Rh2Cu3 (R-3m), +1.5% equibiaxial strain in (0001); optB88-vdW; density of states within about 0.2 eV of the Fermi level 0.926 states/eV per atom
LiYSe2 (R3m); PET-OMat-S (machine-learned potential) (remark: without LO-TO splitting); top optical phonon 260 cm⁻¹
BeZn2STe2 (P63mc); TASK; calculated band gap 1.74 eV
Lu2Ga2P2SbAs (P2); DFT (r2SCAN) (remark: without LO-TO splitting); top optical phonon 358 cm⁻¹
HfRhNiSn (F-43m); DFT (PBEsol); density of states within about 0.2 eV of the Fermi level 0.673 states/eV per atom; mean Fermi velocity 3.436 10⁵ m/s; shear modulus (Hill average) 35.34 GPa; Young's modulus (Hill average) 99.64 GPa; elastic constant C11 200.6 GPa; elastic constant C12 175.1 GPa
Cs2TlPO4 (Imm2); r2SCAN+D3(BJ)-ATM; mean electronic relative permittivity 3.148; long-wavelength refractive index (mean over directions) 1.774
Be3CdSe2Te2 (Fmm2); MACE-MPA-0 (machine-learned potential); shear modulus (Hill average) 31.21 GPa; Young's modulus (Hill average) 80.47 GPa; highest zone-centre vibration of the computed cell 486.9 cm⁻¹; energy of mixing from Be2SeTe and Cd2SeTe in the P-4m2 structure 48.88 meV/atom; Poisson's ratio (Hill average) 0.289; longitudinal speed of sound in a polycrystal 4.591 km/s
SrCa3S4 (P4/mmm); hybrid DFT (HSE06); energy of formation -2.28 eV per atom
chalcopyrite cadmium tin arsenide (I-42d), -0.8% equibiaxial strain in (110); DFT (PBEsol); lowest optical phonon at the zone centre (negative if imaginary) 38.48 cm⁻¹
2H-tungsten disulfide (P63/mmc); GFN1-xTB (tight binding) (remark: doubtful: it relaxed to a cell whose proportions differ from the given one's by over 8%); lowest optical phonon at the zone centre (negative if imaginary) 23.52 cm⁻¹
SrPtAuZn (R3m), constrained to the SrPtCuZn lattice; MACE-MPA-0 (machine-learned potential); lowest optical phonon at the zone centre (negative if imaginary) 72.06 cm⁻¹
Ba2SrAs2 (P-3m1), +0.75% equibiaxial strain in (0001); M06; calculated smallest direct gap 1.696 eV
MgLu2SiO6 (I4/m); hybrid DFT (HSE06); volume 10.0 Å³ per atom
Zr2PtAl3 (P3m1), constrained to the Ti2PtAl3 lattice; DFT (r2SCAN); calculated band gap 0.00 eV
Mg5HgO6 (C2/m); DFT (PBEsol); hole mass (harmonic mean over directions) 1.147 m_e; shear modulus (Hill average) 79.78 GPa; Young's modulus (Hill average) 203.2 GPa; Poisson's ratio (Hill average) 0.274; longitudinal speed of sound in a polycrystal 6.748 km/s
AuGaS2 (I-42m); r2SCAN+D3(BJ); mean electron mass 1.02 electron masses
Sn4Te5S (C2/m); r2SCAN+rVV10; volume 30.4 Å³ per atom
IST (C2/m); PET-OMAD-S (machine-learned potential); volume 28.4 Å³ per atom
Al2NiSi (P63/mmc), on the lattice of Mg2NiSi; HISS; calculated band gap 0.00 eV
Ti2SnS5Se (P3m1); rVV10; energy of formation -1.04 eV per atom
Pd2NiSn4 (R-3m); MACE-MPA-0 (machine-learned potential); volume 21.1 Å³ per atom
Zn5InTe (P4/mmm); MACE-MPA-0 (machine-learned potential); energy of formation 0.08 eV per atom
BaSrZr2O6 (Imm2); DFT (r2SCAN) (remark: without LO-TO splitting); top optical phonon 793 cm⁻¹
K2NbSbO6 (Fm-3m); DFT (r2SCAN) (remark: without LO-TO splitting); top optical phonon 869 cm⁻¹
SnSi9 (Imm2); DFT (PBEsol); volume 21.2 Å³ per atom
boron selenide (Cmc21); DFT (PBEsol); volume 16.8 Å³ per atom
BaSr2CaSe4 (P2/m), uniaxial [100] strain of -1%; hybrid DFT (HSE06); calculated smallest direct gap 2.919 eV; energy relative to the unstrained cell 0.597 meV/atom; uniaxial stress, positive in tension -0.611 GPa
WMoIrCo (Pmmm); optPBE-vdW (remark: without LO-TO splitting); top optical phonon 214 cm⁻¹
HgCdZn2Te4 (P-4m2); mTASK; mean electron mass 0.11 electron masses
In2GaP3 (P3m1), -2.25% equibiaxial strain in (0001); DFT (r2SCAN); volume 23.1 Å³ per atom
K3TaS4 (P-43m); SOGGA; calculated band gap 3.32 eV
TaNiCo4 (F-43m); DFT-LDA; density of states within about 0.2 eV of the Fermi level 1.815 states/eV per atom; spin polarisation near the Fermi level -64.96 %; largest spin moment on one atom 0.934 μB